First-principles data

| crystal | system | functional | remark | IR band intensity per simulation cell (sum over both field directions parallel to the surface) [km/mol] |
|---|---|---|---|---|
| α-cristobalite SiO2(101) with 4.9 single silanols per nm² | band of the Mo-Cl stretch of Cl bonded to Mo (mixed with the skeletal bend at Mo bonded to Cl and three O; one mode per cell) at the reacting site after the step O-SiMe3* + MoO2Cl2 → O-MoO2Cl* + SiMe3Cl (earlier: SiMe3(NMe2) binds at O-H and loses NMe2 as HNMe2), 1.6 nm² cell | PBEsol | not checked against measurements; the product may have lower forms; less sure, as it couples to atoms that were held; rough, from few k-points | 79 |